Task: estimate the LDA result for a two-dimensional structure of Al2SeS.
Answer: softest optical mode frequency at q = 0 (negative if unstable) 70.45 cm^-1

Task: estimate the MACE-MPA-0 (machine-learned potential) result for MoRu2Al (Fm-3m, no. 225) (with the lattice vectors of TaRu2Al).
Answer: softest optical mode frequency at q = 0 (negative if unstable) 66.10 cm^-1

Q: What does PET-OMat-S (machine-learned potential) give for a sheet of SnSe2 (-1.2% uniaxial strain in its plane, at right angles to a shortest lattice vector)?
A: The softest optical mode frequency at q = 0 (negative if unstable) is 103.8 cm^-1.

Q: What does MACE-MPA-0 (machine-learned potential) give for Cd4ZnO5 (I4/mmm)?
A: The softest optical mode frequency at q = 0 (negative if unstable) is -135.0 cm^-1.

Q: What does PET-OMat-S (machine-learned potential) give for LiNd2AgP4 (P-4m2)?
A: The softest optical mode frequency at q = 0 (negative if unstable) is -267.5 cm^-1.

Task: estimate the MACE-MPA-0+D3(BJ) (machine-learned potential) result for TaNbSb2O10 (Pm).
Answer: softest optical mode frequency at q = 0 (negative if unstable) -134.4 cm^-1

Task: estimate the PBE result for a two-dimensional structure of GeS (germanium monosulfide) (in-plane strain: +1%, biaxial) (remark: doubtful: it relaxed to a cell whose proportions differ from the given one's by over 8%).
Answer: softest optical mode frequency at q = 0 (negative if unstable) 88.90 cm^-1

Task: estimate the GFN1-xTB (tight binding) result for Ga6Al2NAs7 (P3m1, no. 156).
Answer: softest optical mode frequency at q = 0 (negative if unstable) 25.58 cm^-1

Task: estimate the RPBE result for a two-dimensional structure of Ga2SeS.
Answer: softest optical mode frequency at q = 0 (negative if unstable) 63.34 cm^-1

Task: estimate the MACE-MPA-0+D3(BJ) (machine-learned potential) result for AgBiAsI (R3m, no. 160) (with the lattice vectors of AgBiPI).
Answer: softest optical mode frequency at q = 0 (negative if unstable) 51.97 cm^-1

Task: estimate the PET-OMAD-S+D3(BJ) (machine-learned potential) result for Ga3As2Bi (I-4m2, no. 119).
Answer: softest optical mode frequency at q = 0 (negative if unstable) 42.04 cm^-1

Q: What does LDA give for MgZnF4 (Cmmm, no. 65) (-1.6% [010] uniaxial strain)?
A: The softest optical mode frequency at q = 0 (negative if unstable) is 40.46 cm^-1.